orthorhombic CrInMgS<sub>4</sub> (Imma, #74)
functional: r2SCAN and PBEsol+U
ε(0): 11.6

monoclinic La<sub>2</sub>O<sub>11</sub>Te<sub>4</sub> (C2/c, #15)
functional: r²SCAN
ε(0): 21.0

YAlO3 (Pmc21)
functional: r²SCAN
ε(0): 13.4
measured: YAlO3 (phase not stated): static permittivity = 16 (77 K, at 10 GHz)

orthorhombic Au<sub>2</sub>BaGeSe<sub>4</sub> (I222, #23)
functional: r2SCAN and r2SCAN+rVV10
ε(0): 13.0

tetragonal MnO<sub>6</sub>SnTi (P4<sub>2</sub>nm, #102)
functional: r2SCAN+U and HSE06
ε(0): 24.6

Pb3Zn3WO6(PO4)2 (P321)
functional: r²SCAN
ε(0): 21.7

cubic La<sub>2</sub>O<sub>7</sub>Pd<sub>2</sub> (Fd-3m, #227)
functional: r²SCAN
ε(0): 19.1

tetragonal Al<sub>4</sub>CN<sub>2</sub>O (I-42m, #121)
functional: r²SCAN
ε(0): 9.2

orthorhombic Mn<sub>3</sub>O<sub>12</sub>P<sub>3</sub>Sr (Imma, #74)
functional: r2SCAN+U and PBEsol+U
ε(0): 9.7

LaCuF6 (R-3)
functional: r2SCAN and HSE06
ε(0): 9.2

orthorhombic HMoNaO<sub>5</sub>Zn (Pnma, #62)
functional: r²SCAN
ε(0): 10.2

tetragonal BiCrO<sub>6</sub>Sn (P4<sub>2</sub>nm, #102)
functional: r2SCAN+U and HSE06
ε(0): 12.2

trigonal Ba<sub>2</sub>CaSe<sub>3</sub> (P-3m1, #164)
functional: r2SCAN and r2SCAN+rVV10
ε(0): 11.8

cubic Mg<sub>31</sub>NiO<sub>32</sub> (Pm-3m, #221)
functional: r2SCAN+U and HSE06
ε(0): 9.8

perovskite CaCrO<sub>3</sub>
functional: r2SCAN+U and PBEsol+U
ε(0): 46.3

tetragonal Ba<sub>2</sub>FFeO<sub>3</sub> (P4/nmm, #129)
functional: r2SCAN+U and HSE06
ε(0): 16.1

ReO3-type scandium fluoride
functional: r²SCAN
ε(0): 7.4

Sr2PrSbO6 (P21/c)
functional: r²SCAN
ε(0): 17.5
measured: Sr2PrSbO6 (tetragonal): static permittivity = 11 (at 1 MHz)

YAlSe3 (Ama2)
functional: r2SCAN and r2SCAN+rVV10
ε(0): 9.0

zinc-blende boron arsenide
functional: r²SCAN
ε(0): 9.4

trigonal BBa<sub>2</sub>BrO<sub>3</sub> (P-3m1, #164)
functional: r²SCAN
ε(0): 8.8

hexagonal RbCoCl<sub>3</sub> (rubidium cobalt trichloride) (P6<sub>3</sub>/mmc, #194)
functional: r2SCAN+U+rVV10 and HSE06
ε(0): 7.6

rhombohedral AlAsGaP (R3m, #160)
functional: r²SCAN
ε(0): 11.1

monoclinic CrPS<sub>3</sub>Se (C2/m, #12)
functional: r2SCAN+rVV10 and HSE06
ε(0): 8.3